Calculations on a copper–indium defect pair (Cu<sub>i</sub>–In<sub>Hf</sub>) in monoclinic HfO<sub>2</sub> (charge -1, spin 1/2, about C1 symmetry, nucleus: Cu with 3 O at 1.96 to 2.27 Å, 1 In at 2.58 Å and 3 Hf at 2.58 to 2.76 Å, part of the defect and with the most spin) with DD-PBE0 on HSE06 geometries (remark: this charge is never the stable one) yield a Voronoi spin population of the atom of 0.264 electrons.
Calculations on a gold substitutional (AuC) in diamond (C) (charge +2, spin 1/2, about C3v symmetry, nucleus: Au with 7 C at 1.89 to 2.54 Å, part of the defect, 1.89 Å from the atom with the most spin) with DD-PBE0 on HSE06 geometries yield a Voronoi spin population of the atom of 0.163 electrons.
With PBEsol on HSE06 geometries, we obtain for a hydrogen–vacancy defect pair (H<sub>i</sub>–V<sub>Ge</sub>) in α-Ge (at the measured lattice, charge 0, spin 1/2, about Cs symmetry, nucleus: Ge with 4 Ge at 2.44 to 2.49 Å, 5.89 Å from the atom with the most spin, mean of 2 alike) (remark: probably depends on the cell's size; sensitive to the k-mesh) a Voronoi spin population of the atom of 0.030 electrons.
With PBEsol on HSE06 geometries, we obtain for Au on Hf's site in HfZrO4 (Pc) (polar orthorhombic phase, Hf and Zr in alternate (001) planes, charge 0, spin 1/2, about C1 symmetry, nucleus: Hf with 7 O at 2.05 to 2.25 Å, 4.56 Å from the atom with the most spin) a Voronoi spin population of the atom of 0.000 electrons.
Calculations on a fluorine–indium defect pair (F<sub>i</sub>–In<sub>Ga</sub>) in hexagonal GaN (charge 0, spin 1/2, about C1 symmetry, nucleus: In with 4 N at 2.12 to 2.14 Å, part of the defect, 3.44 Å from the atom with the most spin) with PBEsol on HSE06 geometries (remark: this charge is never the stable one) yield a Voronoi spin population of the atom of 0.000 electrons.
Calculations on a vacancy–silicon defect pair (VGe–SiGe) in argutite (GeO<sub>2</sub>) (charge -2, spin 1, about C1 symmetry, nucleus: O with 2 Ge at 1.77 to 1.78 Å, 2.91 Å from the atom with the most spin) with r²SCAN on HSE06 geometries yield a Voronoi spin population of the atom of 0.037 electrons.
Calculations on antimony replacing gallium (SbGa) in zinc blende GaP (charge -1, spin 1/2, about C3v symmetry, nucleus: P with 4 Ga at 2.34 to 2.36 Å, 5.51 Å from the atom with the most spin, mean of 3 alike) with r²SCAN on HSE06 geometries yield a Voronoi spin population of the atom of 0.010 electrons.
With DD-PBE0 on HSE06 geometries, we obtain for P on C's site next to vanadium (V, which isn't a vacancy) on Si's site in 4H-SiC (P63mc) (4H polytype, charge +1, spin 1/2, on the quasi-cubic site of C and the quasi-cubic site of Si, about Cs symmetry, nucleus: P with 3 Si at 2.17 Å and 1 V at 2.31 Å, part of the defect, 2.31 Å from the atom with the most spin) a Voronoi spin population of the atom of 0.000 electrons.
Calculations on a zinc–niobium defect pair (ZnSn–NbSn) in rutile SnO<sub>2</sub> (charge 0, spin 1/2, about Cs symmetry, nucleus: Sn with 6 O at 2.04 to 2.09 Å, 4.82 Å from the atom with the most spin, mean of 2 alike) with DD-PBE0 on HSE06 geometries yield a Voronoi spin population of the atom of 0.000 electrons.
Calculations on a tellurium–tellurium defect pair (TeSi–TeSi) in diamond cubic Si (Fd-3m, No. 227) (charge +1, spin 1/2, about C3v symmetry, nucleus: Si with 4 Si at 2.36 Å, 4.48 Å from the atom with the most spin, mean of 3 alike) with r²SCAN on HSE06 geometries (remark: probably depends on the cell's size) yield a Voronoi spin population of the atom of 0.002 electrons.
Calculations on Al on Si's site next to Y on Zr's site in ZrSiO4 (I41/amd) (charge -1, spin 1/2, about Cs symmetry, nucleus: Al with 4 O at 1.70 to 1.80 Å, part of the defect, 1.8 Å from the atom with the most spin) with r²SCAN on HSE06 geometries yield a Voronoi spin population of the atom of -0.008 electrons.
With PBEsol on HSE06 geometries, we obtain for osmium replacing titanium (OsTi) in rutile TiO<sub>2</sub> (charge +2, spin 1, about C2h symmetry, nucleus: Ti with 6 O at 1.92 to 2.01 Å, 3.6 Å from the atom with the most spin, mean of 2 alike) a Voronoi spin population of the atom of 0.020 electrons.